First-principles data

Q: What does r2SCAN give for Cd4ZnS4Te (#119)?
A: The lowest zone-center optical phonon frequency (negative if imaginary) is 29.17 cm-1, the average lattice thermal conductivity at 300 K is 3.766 W/m-K, the phonon thermal conductivity perpendicular to the c-axis at 300 K is 4.557 W/m-K and the mean κ_lat of the monoisotopic crystal at T = 300 K is 3.853 W/m-K.

Q: What does PBEsol give for Sn4Pb (#87)?
A: The lattice constant a is 7.329 Å, the lattice constant c is 5.069 Å, the density is 8.320 g/cm^3, the mean NN distance is 3.237 Å and the Pb–neighbour distance averaged over the 12 closest atoms is 3.393 Å.

Q: What does HSE06+D3(BJ) give for TaMoSSe3 (#156)?
A: The heat of formation is -0.9 eV/atom.

Q: What does LDA give for ZnN6 (P21/c) (+1.5% biaxial strain in the (100) plane)?
A: The theoretical E_gap is 3.4 eV.

Q: What does PBEsol give for TiZnSi (Cmcm)?
A: The lowest zone-center optical phonon frequency (negative if imaginary) is 89.67 cm-1, the electron-phonon coupling parameter is 0.540 and the electronic mean free path at T = 300 K is 3.462 nm.

Q: What does LDA give for MnB2 (P63/mmc) (on the lattice of WB2)?
A: The magnetic moment per atom is 0.6 Bohr magnetons per atom.
When unstrained MnB2 (AlB2 type, P6/mmm) is measured, the saturation moment per atom is 0.0833 μB (bulk magnetic measurements).

Task: estimate the HSE06 result for Cd2AlPN4 (#31).
Answer: electron band mass 0.31 m0

Q: What does PET-OMAD-S (machine-learned potential) give for Hf2Si (#140) (+1.2% biaxial strain in the (001) plane) (remark: without LO-TO splitting)?
A: The highest phonon wavenumber at q = 0 (without LO–TO splitting) is 332 cm-1.

Task: estimate the OFR2 result for CdAsO2Cl (#11).
Answer: hole eff. mass (directional harmonic avg.) 1.560 m0

Q: What does LDA+U give for Zn2Al2Se3Te2 (#164)?
A: The cell volume per atom is 24 A^3/atom.

Q: What does HSE06 give for TiHg2Cu3 (#164)?
A: The heat of formation is 0.1 eV/atom.

Q: What does LDA+SOC give for MnInAl2 (#139)?
A: The magnetic moment per atom is 0.5 Bohr magnetons per atom.

Task: estimate the HSE06 result for ZrSi2C3 (#44) (-1.2% biaxial strain in the (100) plane).
Answer: d_max from Zr to its first coordination shell 2.196 Å and lattice strain perpendicular to the (100) planes 0.525 %

Q: What does SevenNet-l3i5 (machine-learned potential) give for CsK2ScP2O8 (#164)?
A: The lowest zone-center optical phonon frequency (negative if imaginary) is 45.14 cm-1.

Task: estimate the r2SCAN result for Nb3W2 (#166).
Answer: lowest zone-center optical phonon frequency (negative if imaginary) 144.1 cm-1

Q: What does HSE06 give for CaZnGe (F-43m)?
A: The Poisson's ratio νH in the Hill approximation is 0.279, the isotropic aggregate VP is 4.425 km/s, the polycrystalline shear wave velocity is 2.449 km/s and the Debye temperature (elastic) is 289.8 K.